First-principles data

Formula  Space group  Method  Remark  Electron effective mass [m_e]
BiInSe2Te  R3m  LDA (VWN)  doubtful: the gap is so narrow that the bands may be inverted  0.18